Computed values

## diamond cubic Si (Fd-3m), interstitial Zn, charge +1, spin 1/2, about Td symmetry, nucleus: Si with 4 Si at 2.35 to 2.36 Å, 4.72 Å from the atom with the most spin, mean of 4 alike
HSE06 results
remark: probably depends on the cell's size
site spin magnetisation (Voronoi-cell integration): 0.002 electrons
s-orbital spin population in the atom's PAW sphere: 0.002 electrons